{"compound": "dissociation of adsorbed (CH3)2NNH2 into adsorbed N(CH3)2 and adsorbed NH2 on Ru(0001) bearing 0.6 p-cymene molecules per nm²", "system": "1.59 nm² cell, cymene: p-cymene", "method": "harmonic transition-state theory on r²SCAN+rVV10//rev-vdW-DF2", "remark": "the same calculation in rev-vdW-DF2 missed its lab check on clean surfaces' barriers; any barrier to entering the layer is left out; may be too fast, as any rise to the separated fragments isn't counted", "log10 of the reaction probability per collision from the gas (300 °C, if the layer doesn't block it)": 0.0}